crystal, symmetry, case, functional, remark, result
MoCo2, P63/mmc, "(10-10) surface, 8.0 Å film", HSE06 hybrid DFT, -, DOS near EF (about ±0.2 eV) 0.357 states/eV per atom; spin polarisation in the vicinity of the Fermi level -1.52 %; maximum local spin moment 2.234 μ_B
Ti4CrGa3, I4/mmm, "V substituting for Ti, 1 in 16", HSE06 hybrid DFT, -, DOS near EF (about ±0.4 eV) 0.526 states/eV per atom
PtNi4, "I4/m, No. 87", -, r2SCAN meta-GGA, -, calculated band-gap energy 0.00 eV
HfTiSi2O8, Immm, "(001) surface, 9.6 Å film", HSE06 hybrid DFT, -, nearest-neighbor distance averaged over all atoms 1.819 Å; film thickness measured between the outermost atomic centers 8.846 Å; shortest nearest-neighbor distance 1.712 Å
TiNbMoCo, "F-43m, No. 216", -, r2SCAN meta-GGA, -, DOS near EF (about ±0.4 eV) 0.639 states/eV per atom
TiNiGe, -, "(110) film, about 8 Å thick (on the ordered crystal's own axes), with Sn for the outermost Ge", optB86b-vdW, -, calculated band-gap energy 0.00 eV
tetragonal SrTiO3, I4/mcm, "Ru substituting for Sr, 1 in 8", HSE06 hybrid DFT, -, substitution energy E_sub 8.01 eV
Ca2Ir2Ni(100) surface, "Immm, No. 71", d_slab = 10.8 Å, GGA-PBEsol, -, surface energy σ 1.52 J m⁻²
HfTiSn, "P-62m, No. 189", -, MACE-MPA-0 (machine-learned potential), -, G_VRH 46.80 GPa; Hill-averaged Young's modulus 124.6 GPa; elastic tensor component C11 185.4 GPa; elastic tensor component C12 99.39 GPa; elastic tensor component C13 106.4 GPa; elastic tensor component C33 129.4 GPa
FePt3Ni2, "Cmmm, No. 65", "neutral nickel-on-platinum antisite defect (next to 2 Fe, 6 Ni and 4 Pt), 36-atom supercell", r2SCAN meta-GGA, -, average nearest-neighbor outward relaxation at the defect site -0.048 Å; largest displacement of a host atom 0.074 Å
PbSnSeTe, R-3m, "S substituting for Te (next to 6 Sn), 1 in 8", TPSS, doubtful: it includes the strain energy of another functional's geometry, substitution energy E_sub 0.02 eV
Be16PO15, Cm, -, HSE06 hybrid DFT, -, calculated max. energy gap near EF 4.309 eV; calculated gap between the highest occupied and lowest unoccupied levels 1.851 eV; maximum local spin moment 0.310 μ_B